[r2SCAN+rVV10] polar orthorhombic (Pca21) ZrO2 with Si on 6.25% of the cation sites, (001) film at -2% biaxial strain, one quasi-random Zr30Si2O64 cell (remark: not checked against measurements): mean static permittivity (at fixed strain) = 25.8, static permittivity normal to the film (at fixed strain) = 32.5, mean optical permittivity = 4.94, static permittivity along the long axis a (at fixed strain) = 18.9, static permittivity along b (at fixed strain) = 26.0, static permittivity along the polar axis c (at fixed strain) = 32.5
[RPBE on rescaled r2SCAN geometries] tantalum(III) nitride [P-6m2, #187], freestanding [0001]-oriented nanowire, 0.44 nm in diameter,, Ta2N2 per period, 4 atoms in total: largest atomic magnetic moment = 0.45 μB, lowest atomic magnetic moment (negative if opposed to the largest) = -0.19 μB, net sum of the atomic magnetic moments (per 4-atom cell) = 0.27 μB
[HSE06 ΔSCF on r2SCAN+rVV10 geometries] bare (-111) surface of monoclinic HfO2, surface Hf atom (bonded to 5 O, and to 2 F of the adsorbate; 0.4 Å below the adsorbate-free surface's top heavy atom) beside reacted XeF2 (split into Xe (on Hf) and 2 × F (on Hf)), at a coverage of 0.76/nm² (remark: its lab check passed, but had no case like this; its calibration, in a metal, may not carry over; other products may be lower; less sure for a transition metal in a compound): core-level Hf 4f7/2 binding energy (from the vacuum level of the adsorbate-free surface, calibrated to one measured line) = 21.61 eV
[r2SCAN molecular dynamics] graphite cut parallel to the (0001) plane, one impact of a neutral 14 eV Ar atom, 60° off-normal incidence, aimed along a line 1.42 Å from one top-layer C atom and 1.17 Å from another, substrate temperature 0 K (remark: not checked against measurements; one trajectory, not a mean): number of the slab's bonds left broken = 0.00
[DFT-LDA] Pca2_1 HfO2:(La,Gd) with 6.25% La and 6.25% Gd on the cation sublattice and 3.12% charge-compensating V_O on the O sublattice, stress-free, single Hf28La2Gd2O62 special quasirandom structure, collective polarization reversal through the nonpolar tetragonal intermediate (remark: not checked against measurements; includes an atom's hop to another site): switching barrier = 17.7 meV per formula unit, energy of the reversed state relative to the start, with the dopants left in place = 1.2 meV per formula unit, spontaneous polarization (half the charge switched along c) = 37.2 μC/cm²
[RPBE ΔSCF on r2SCAN+rVV10 geometries] Ir(111)-(2×2) with 0.25 ML of O in fcc sites, N atom (in C6H19N3Si; bonded to 2 C and Si) of reacted SiH(NMe2)3 (rearranged), at a coverage of 0.98/nm² (remark: its lab check passed, but had no case like this; other products may be lower; the hole is probably overscreened in this small cell): core-level N 1s binding energy (from the Fermi level, calibrated to one measured line) = 399.54 eV
[harmonic transition-state theory on RPBE//rev-vdW-DF2] reaction Rh(Me-amd)(CO)2* → Rh(CH3NC(CH3)NCH2)(CO)2* + H* on Rh(111), Me-amd: N,N'-dimethylacetamidinate (remark: a bond is so stretched that an adsorbate may be little more than its pieces; a ligand is bound by another atom than usual): log10 of the backward rate constant in s⁻¹ (300 °C, per site at unit coverages) = 12.1
[LDA on r2SCAN geometries] titanium disilicide [P6_222, #180], slip by 1/3[11-20] on the (0001) plane, glide plane in the 2.19 Å interlayer gap (remark: not checked against measurements): unstable stacking fault energy (also relaxed sideways) = 1307 mJ/m²
[r2SCAN meta-GGA] amorphous phase of In-Ga-Zn-O with 2:1:3 cation stoichiometry, O atom (bonded to 2 In and 2 Zn; 2.65 Å from the defect) at an O vacancy (charge 0; the missing O was bonded to 1 In, 2 Ga and 1 Zn; nearest metals Ga at 1.5 Å, In at 1.9 Å, Zn at 2.0 Å, Ga at 2.4 Å and In at 3.2 Å) (remark: such values missed their lab check; a learned potential made the glass): quadrupole coupling C_Q of ¹⁷O = 3.37 MHz, field-gradient asymmetry η = 0.51
[PBE0-D3(BJ)/SMD//B3LYP-D4 with 12 explicit outer waters] the aqueous half-reaction [WO2(OH)(H2O)3]⁺ + e⁻ ⇌ [WO(OH)3(H2O)2] (remark: the method's mean absolute error on like measurements is 0.19 V): standard reduction potential vs SHE = -0.53 V
[r2SCAN meta-GGA] wurtzite-structure GaN containing 12.5 at.% magnesium and 4.17 at.% molybdenum relative to total cations, fully relaxed, single Ga40Mg6Mo2N48 SQS (remark: not checked against measurements): static permittivity perpendicular to c (at fixed strain) = 10.80, static permittivity along c (at fixed strain) = 12.70
[rev-vdW-DF2 with HSE06 band edges] sphalerite zinc monoselenide, nickel at an interstitial site, atoms exchanged with reservoirs of the pure elements (remark: a lower state may be missing; not checked against measurements): formation energy with Fermi level in mid gap = 1.94 eV, most stable charge with Fermi level in mid gap = 0.00 e
[one-shot HSE06 on r2SCAN+rVV10 orbitals and geometries] free-standing ZrO2 slab (parent phase: monoclinic P21/c, orientation: (-101), cation layers: 8), H2O coverage of 2 per 35 Å² on each side (remark: this method missed its lab check; sensitive to the arrangement of H; the k-mesh can miss a band edge): ionisation energy (from the bulk band edge, mean of both faces) = 7.32 eV
[B3LYP-D4/C-PCM] first intermediate in the aqueous cleavage of the Si-O bond of Si(OH)-O at a corner of the cube Si8O12, whose other corners bear H (a cluster model of SiO2) by HF with H3O⁺, 3 further explicit waters, etchant at 1 mol/L, its parts already together, associative path; at this point: adduct: Si-O distance (bond to the leaving group) = 1.646 Å, Si-F distance (new bond) = 1.785 Å, angle between the new bond and the bond to the leaving group = 89 degrees
[r2SCAN meta-GGA] an O vacancy in a stack of amorphous Al2O3 between TaN(001) electrodes, 7.1 Å from the electrode's outer plane at interface 1, in the amorphous Al2O3, at a site bonded to 3 Al, 8.0×10¹³ per cm² (remark: one site in one model; not checked against measurements): formation energy at the electrode's Fermi level (against O2 molecules) = 6.72 eV, energy to move this site's O to the nearer interface (negative if favourable) = 1.38 eV
[PBE0-D3(BJ)] gaseous ReF4: energy of the broken-symmetry doublet relative to the quartet = 34.2 kJ/mol